CoSiZr [Pnma, No. 62], (101) surface, top layer Zr₂Si, then Co by r2SCAN -> surface energy γ 1.95 J m⁻²
Sr4PdO6 [R-3c] by r2SCAN -> formation energy per atom -2.44 eV atom⁻¹
HgMgS₄Zn₂ [I4̄2m, No. 121], V(Mg) by r²SCAN with HSE06 band edges -> (2+/0) level relative to the valence band maximum 0.77 eV, (2+/0) level's depth below the conduction band minimum 1.91 eV, (0/2-) level relative to the valence band maximum 1.20 eV, (0/2-) level's depth below the conduction band minimum 1.47 eV
CrF4 [C2/c], (310) surface, ending in F over F and 2 F, from the bulk band edges by r²SCAN+U+rVV10 -> E_vac − E_CBM 8.03 eV
pyrite-type O₂Sn [Pa3̄, No. 205], Cl(O) by r²SCAN with HSE06 band edges -> (+/0) level relative to the valence band maximum 2.56 eV, (+/0) level's depth below the conduction band minimum 0.01 eV; vs observed: O2Sn (rutile, P42/mnm): defect level below the conduction band = 0.12 eV (for Cl, donor)
CTiV₂ [Cmcm, No. 63], (001) surface, top layer a half-occupied layer of V, then V and, on the other side, top layer a half-occupied layer of V, then TiC by r2SCAN -> mean E_surf 3.04 J m⁻², mean tensile surface stress averaged over in-plane directions 3.7 N/m
BaO₆Ta₂ [P3̄1m, No. 162], N(O) by r²SCAN with HSE06 band edges (remark: further charges may be stable) -> number of singly occupied orbitals in the +3 charge state 0.00, number of singly occupied orbitals in the +2 charge state 1, number of singly occupied orbitals in the +1 charge state 0.00, number of singly occupied orbitals in the -1 charge state 0.00
K3Sm(PO4)2 [P21/m], O vacancy, site 2e at 0.94 0.25 0.9 by r²SCAN with HSE06 band edges (remark: further charges may be stable; By its imaginary polar vibration the perfect crystal would distort at 0 K, and these numbers are for the undistorted form) -> zero-phonon line energy E_ZPL for capture of an electron by the defect with charge +1 4.13 eV, structural relaxation energy after a defect of charge +1 captures an electron 1.84 eV, average phonon energy for electron capture in charge state +1 77 meV, lower-bound estimate of the Huang–Rhys parameter S for electron trapping in charge state +1 24.0, classical nonradiative multiphonon (NMP) barrier for electron capture in charge state +1 0.71 eV, peak photon energy emitted if electron capture by the +1 charge state is radiative 2.29 eV
Be₂MgS₃ [Cc, No. 9], F(S), under growth conditions most conducive to the defect, on the 4a site at (0.35, 0.4, 0.09) by r²SCAN with HSE06 band edges -> formation energy E_f of the defect with charge +1 for a Fermi level at the top of the valence band -1.24 eV, formation energy E_f of the defect with charge -1 for a Fermi level at the top of the valence band 6.01 eV
Se₂Si [I4̄2d, No. 122], O(Se), growth conditions giving the lowest defect formation energy by r²SCAN+rVV10 with HSE06 band edges -> formation energy E_f of the defect with charge +2 for a Fermi level at the top of the valence band 1.57 eV, formation energy E_f of the defect with charge 0 for a Fermi level at the top of the valence band 0.84 eV, formation energy E_f of the defect with charge -1 for a Fermi level at the top of the valence band 4.05 eV, formation energy E_f of the defect with charge -2 for a Fermi level at the top of the valence band 6.96 eV
fresnoite-type Ba₂Ge₂O₈Ti [P4bm, No. 100], (110) surface, top layer Ba, then 2 O, from the bulk band edges by HSE06 -> ionisation energy 6.37 eV
4H-SiC [P63mc], vacancy of C next to a vacancy of C by HSE06 -> net magnetic moment of the defect with charge -2 0 μ_B